Simulation summary

With GGA-PBEsol, we obtain for HfZr3CN3 in Pm-3m a volume of 11.9 Å³ per atom.
With SevenNet-0 (machine-learned potential), we obtain for ordered Hg0.75Zn0.25Se in I-42m a volume of 29.0 Å³ per atom.
Calculations on RbTl3Si2Se6 in P1 with GGA-PBEsol yield a volume of 29.2 Å³ per atom.
Calculations on RuNi in P3m1 with r²SCAN yield a volume of 12.2 Å³ per atom.
Calculations on GeSbTe3 in R-3 with optB88-vdW yield a volume of 33.3 Å³ per atom.
Calculations on CsLiCl2 in P4/nmm with GGA-PBEsol yield a volume of 27.4 Å³ per atom.
Calculations on Cu2CdSnSeS3 in Cm with HSE yield a volume of 22.3 Å³ per atom.
With rSCAN, we obtain for intermetallic PdCuAl2 in Fm-3m a volume of 13.7 Å³ per atom.